crystal, symmetry, method, result
NaTl3Tc2O8, C2/m, r²SCAN, nearest-neighbour bond length d(Tc–O) 1.76 Å; nearest-neighbour bond length d(Na–O) 2.42 Å; nearest-neighbour bond length d(Tl–O) 2.51 Å
KTlSb2O4, C2, r²SCAN, nearest-neighbour bond length d(Sb–O) 1.98 Å; nearest-neighbour bond length d(Tl–O) 2.63 Å; nearest-neighbour bond length d(K–O) 2.65 Å
Co2IrGa3, P4/mmm, r²SCAN, nearest-neighbour bond length d(Co–Ga) 2.48 Å; nearest-neighbour bond length d(Ir–Ga) 2.61 Å
Li4Co5SnO12, C2/m, r2SCAN+U, nearest-neighbour bond length d(Co–O) 1.87 Å; nearest-neighbour bond length d(Sn–O) 2.05 Å; nearest-neighbour bond length d(Li–O) 2.12 Å
NaLi2LaP2, P-3m1, r²SCAN, nearest-neighbour bond length d(Li–P) 2.58 Å; nearest-neighbour bond length d(Na–Li) 2.73 Å; nearest-neighbour bond length d(La–P) 3.07 Å
CaLa6Y, P4/mmm, r²SCAN, minimum La–La interatomic distance 3.74 Å; nearest-neighbour bond length d(La–Y) 3.74 Å; nearest-neighbour bond length d(Ca–La) 3.78 Å
K2Au2PaTe4, C2/m, r2SCAN+rVV10, nearest-neighbour bond length d(Au–Te) 2.69 Å; nearest-neighbour bond length d(Pa–Te) 3.14 Å; nearest-neighbour bond length d(K–Te) 3.55 Å
CaNiSiN, P4/nmm, r²SCAN, nearest-neighbour bond length d(Si–N) 1.69 Å; nearest-neighbour bond length d(Ni–Si) 2.28 Å; nearest-neighbour bond length d(Ca–N) 2.40 Å
Y3Mn2Co7, R-3m, r²SCAN, minimum Co–Co interatomic distance 2.45 Å; nearest-neighbour bond length d(Mn–Co) 2.50 Å; nearest-neighbour bond length d(Y–Co) 2.90 Å; nearest-neighbour bond length d(Y–Mn) 2.97 Å
Y4RhIr3, P4/mmm, r²SCAN, nearest-neighbour bond length d(Y–Ir) 2.96 Å; nearest-neighbour bond length d(Y–Rh) 2.96 Å
C20H20Br4O8, P-1, r2SCAN+rVV10, nearest-neighbour bond length d(C–H) 1.08 Å; nearest-neighbour bond length d(C–O) 1.21 Å; minimum C–C interatomic distance 1.35 Å; nearest-neighbour bond length d(C–Br) 1.96 Å
ordered LaPd2Sb0.5As1.5, P-4m2, r²SCAN, nearest-neighbour bond length d(Pd–As) 2.46 Å; nearest-neighbour bond length d(Pd–Sb) 2.62 Å; nearest-neighbour bond length d(La–Pd) 3.30 Å
ordered Ba0.5Ca0.5Ga2O4, P-31m, r²SCAN, nearest-neighbour bond length d(Ga–O) 1.83 Å; nearest-neighbour bond length d(Ca–O) 2.36 Å; nearest-neighbour bond length d(Ba–O) 2.97 Å
Cs4AlSbCl12, P4/mmm, r2SCAN+rVV10, nearest-neighbour bond length d(Al–Cl) 2.35 Å; nearest-neighbour bond length d(Sb–Cl) 2.39 Å; nearest-neighbour bond length d(Cs–Cl) 3.46 Å
Sr2MgIr3Ga4, P-4m2, r²SCAN, nearest-neighbour bond length d(Ir–Ga) 2.52 Å; nearest-neighbour bond length d(Mg–Ga) 2.62 Å; nearest-neighbour bond length d(Sr–Ir) 3.28 Å
ordered Sr0.5Ca0.5GaSi, P63/mmc, r²SCAN, nearest-neighbour bond length d(Ga–Si) 2.40 Å; nearest-neighbour bond length d(Ca–Si) 3.17 Å; nearest-neighbour bond length d(Sr–Ga) 3.29 Å
Li4Sn3O8, R-3m, r²SCAN, nearest-neighbour bond length d(Li–O) 1.88 Å; nearest-neighbour bond length d(Sn–O) 2.07 Å
LaCo2Sn2, P4/nmm, r²SCAN, nearest-neighbour bond length d(Co–Sn) 2.58 Å; nearest-neighbour bond length d(La–Co) 3.34 Å
Fe2VGa, P4/mmm, r²SCAN, nearest-neighbour bond length d(Fe–Ga) 2.52 Å; nearest-neighbour bond length d(Fe–V) 2.52 Å
Cs3SrPu2Br9, P-3m1, r2SCAN+rVV10, nearest-neighbour bond length d(Pu–Br) 2.93 Å; nearest-neighbour bond length d(Sr–Br) 2.95 Å; nearest-neighbour bond length d(Cs–Br) 4.12 Å
Ir6Zn5Ge, Cmmm, r²SCAN, nearest-neighbour bond length d(Ir–Ge) 2.56 Å; nearest-neighbour bond length d(Ir–Zn) 2.57 Å
Tl2CaSnCl6, R3, r2SCAN+rVV10, nearest-neighbour bond length d(Ca–Cl) 2.71 Å; nearest-neighbour bond length d(Sn–Cl) 2.79 Å; nearest-neighbour bond length d(Tl–Cl) 3.15 Å
NaCrPuO6, P21/c, r²SCAN, nearest-neighbour bond length d(Cr–O) 1.64 Å; nearest-neighbour bond length d(Pu–O) 1.79 Å; nearest-neighbour bond length d(Na–O) 2.40 Å
Sr8IrGa2, C2/m, r²SCAN, nearest-neighbour bond length d(Sr–Ir) 3.10 Å; nearest-neighbour bond length d(Sr–Ga) 3.26 Å